Calculated properties

r²SCAN gives Cu replacing Y in cubic Y2O3 (space group Ia-3) (6-fold O-coordinated Y site, mean distance 2.28 Å, total magnetic moment 1 μB for q = +1 and 2 μB for q = 0, metastable configuration for q = 0) (remark: a lower electronic state was found; from an extrapolated curve; such values missed their lab check) a Franck–Condon shift d_FC in charge state +1, from the geometry of charge state 0 of 0.94 eV.
r2SCAN ΔSCF on r2SCAN+rVV10 geometries predicts that a surface N atom (bonded to 5 Ti, and to Al of the adsorbate; 0.2 Å above the adsorbate-free surface's top heavy atom; one of 2 alike) beside the adsorbed product of the step AlMe2(OiPr) → AlMe(OiPr)* + Me* on clean (100) surface of TiN (adsorbate coverage of 0.86 per nm²) (remark: its lab check passed, but had no case like this; the program warned about the relaxation's electronic state; the product may have lower forms) has a binding energy of the N 1s photoemission line (zero at the Fermi level, calibrated using one measured line) of 396.97 eV, a N 1s binding energy shift relative to the substrate peak of -0.24 eV, an initial-state contribution to the N 1s core-level shift relative to the substrate peak of -0.25 eV and a final-state component of the N 1s CLS (referenced to the substrate line) of 0.01 eV.
DD-PBE0 on HSE06 geometries predicts that a F–F defect pair (F_O–F_O) in α-Al2O3 (charge -1, spin 1/2, about C1 symmetry, nucleus: Al with 5 O at 1.89 to 2.07 Å, 2.61 Å from the atom with the most spin) (remark: this charge is never the stable one) has an e²qQ/h of ²⁷Al of -8.61 MHz and a spin density integrated over the atom's Voronoi cell of 0.189 electrons.
PBE0-D3(BJ)//ωB97X-D3(BJ) gives gaseous Mo(SiH3O)2(acac)2 (acac: acetylacetonate) (remark: the singlet is spin-contaminated, so the true gap may be twice this) a singlet–triplet gap (E_S − E_T) of 34.6 kJ mol⁻¹.
HISS gives Nb on Ga's site in zinc-blende GaP (space group F-43m) (net spin 1 μB at charge +1 and 2 μB at charge 0) (remark: from an extrapolated curve; such barriers missed their lab check, and real ones can be far lower) a classical hole-capture energy barrier from the crossing of the configuration-coordinate curves, initial charge 0 of 0.35 eV.
rev-vdW-DF2 gives the sublimation 1/2 Mn2(C4H14NSi2)4(s) → MnC8H28N2Si4(g) (C4H14NSi2 has SMILES C[SiH](C)[N-][SiH](C)C) (molecular crystal, space group P-1, 1 formula unit per primitive cell) (remark: this method missed its lab check on differences between like compounds; the crystal's bond lengths may be wrong, to judge by measurements) a Δ_subE_ZPE of -4.9 kJ mol⁻¹.
PBE0-D3(BJ)/SMD//B3LYP-D4 gives H3O⁺-mediated W–O bond hydrolysis in WO2(OH)–OWO2OH (WO3 cluster model) in aqueous solution (hydrolysis in 1 M etchant with 2 extra explicit solvent waters) (remark: this method missed its lab check; rough, as its top isn't a saddle; the metal has fewer neighbors than in many solids, so may react far more easily than its film; the metal may hold too few waters; ωB97M-V's barriers on metals are below measured ones; forms with a further bridge, which can be much lower, were left out) a Gibbs free energy barrier at 25 °C (largest rise from the reactants or any preceding minimum) of 31.6 kJ mol⁻¹ and a base-10 logarithm of the per-bond Eyring rate in s⁻¹ at 25 °C and an etchant concentration of 1 mol L⁻¹ of 7.3.
rev-vdW-DF2 predicts that an ordered monolayer of the amine C12H27N (R-NH2 → RNH2*, R = dodecyl) on adsorbate-free rutile-type GeO2(110) (coverage 4.2 molecules nm⁻², 3 per surface cell) (remark: this kind of calculation missed its lab check; sensitive to the slab's thickness; such tilts were far too large; not every molecule is bonded to the surface) has an average tilt of the tails away from the perpendicular to the surface of 42 °.
transition-state theory on r2SCAN+rVV10 gives the reaction Si4H10(g) → Si2H5* + Si2H5* (dissociative adsorption; Si2H5 goes to the Ge rest atom and Si2H5 to the Ge adatom) at an adatom and the nearest rest atom (bare Ge and bare Ge) on clean germanium (111) surface with a 2×2 array of adatoms (1.66 nm² surface cell) (remark: this method missed its lab check on barriers) a log10(k/s⁻¹) from the adsorbed state at 300 °C of 6.6, a log10(k/s⁻¹) from the adsorbed state at 400 °C of 7.4 and a log10(k/s⁻¹) from the adsorbed state at 500 °C of 8.0.
HSE06 on r2SCAN geometries predicts that an O atom (bonded to 1 Ga and 3 Zn; 3.36 Å from the defect) at an O vacancy holding one H (charge -1; as H on metal; the missing O was bonded to 1 Ga and 3 Zn; nearest metals Zn at 1.7 Å, Ga at 1.9 Å, Zn at 1.9 Å, Zn at 2.0 Å and Zn at 3.5 Å) in a-Ga-Zn-O (cation ratio Ga:Zn = 1:2) (remark: such values missed their lab check; a learned potential made the glass; it may ionize in a larger cell; metals trap two of the electrons, and in HSE06 such forms are almost never as stable as charge +1) has a ¹⁷O quadrupole coupling C_Q (eQV_zz/h) of -2.46 MHz.
PBEsol on r2SCAN geometries predicts that vacancy-assisted Y migration in Hf (space group P6_3/mmc) (Hf-site substitutional–vacancy pair, vacancy also on the Hf site) (remark: the same calculation in r2SCAN missed its lab check on differences between solutes) has a diffusion activation energy at the equilibrium vacancy concentration of 3.15 eV and an activation energy of diffusion at a fixed vacancy concentration of 0.80 eV.
GGA-PBEsol predicts that the band of the antisymmetric Al-C stretch of CH2 bonded to Al and C (mixed with the bend of OH bonded to Al and Hf; one mode per cell) at the reacting site after the step O-H* + AlEt3 → O-AlEt2* + C2H6 on hydroxylated (-111)-oriented monoclinic HfO2 surface with 2.3 × 10¹⁴ terminal and 2.3 × 10¹⁴ bridging OH per cm² (cell area 1.3 nm²) (remark: not checked against measurements; the product may have lower forms) has an IR intensity per cell with the field normal to the surface of 8.3 km/mol.
r²SCAN predicts that an extra Au atom in amorphous Ta39Al14N47 (relaxed from the largest voids, mean over sites) (remark: a learned potential made the glass) has a Bader charge of Au at the transition state of the easiest hop of -0.88 e, an atoms-in-molecules (AIM) volume of Au at the saddle of the easiest diffusion jump of 22.6 Å³, a local magnetic moment of Au at the transition state of the lowest-barrier jump of 0 μ_B and a first-neighbor distance of Au at the saddle of the hop with the lowest activation energy of 2.38 Å.
r2SCAN-D4//ωB97X-D3(BJ) predicts that the gas-phase ligand exchange SiF4 + BBr3 → SiBrF3 + BBr2F (remark: not checked against measurements) has a heat of reaction ΔH at 298 K of -5.9 kJ mol⁻¹.
r²SCAN gives vacancy-assisted Ge migration in Hf1 N1 (space group Fm-3m) (Hf-site substitutional–vacancy pair, vacancy also on the Hf site) a net Bader charge of the Ge atom in the transition state of 1.06 e, a transition-state germanium magnetic moment of 0 μ_B, a V_rel (saddle point) of 5.8 Å³, a closest Ge-N contact in the saddle-point configuration of 1.97 Å and a closest Ge-Hf contact in the saddle-point configuration of 2.55 Å.
HSE06 on r2SCAN geometries gives MgZnO2:Al (space group Pmc2₁) with Al substituting 12.5% of Zn, [Al_Zn] = 2.6×10²¹ cm⁻³ (ordered alloy, neutral dopants in a periodic supercell, undoped r2SCAN lattice parameters, without SOC) (remark: not checked against measurements) a zone-folding-corrected Fermi velocity ratio v_F(doped)/v_F(undoped band) of 1.04, an unfolded spectral weight at the Fermi wave vector k_F of 98 %, an Al contribution to the band at the Fermi level of 1.6 % and a percentage contribution of the replaced atom to the undoped band at the Fermi level of 3.9 %.